Within BEEF-vdW, tetragonal CoAl3 [P4/mmm] is found to have a computed bandgap of 0.00 eV.
tetragonal Sc2ZrZn3 [P4/mmm] was studied in PBEsol, where its DOS within ~0.2 eV of EF equals 0.933 states/eV per atom, its Hill-averaged shear modulus GH equals 46.17 GPa, its Young's modulus E in the Hill approximation equals 118.9 GPa, its elastic modulus C11 equals 122.9 GPa, its elastic modulus C12 equals 77.57 GPa and its elastic modulus C13 equals 78.84 GPa.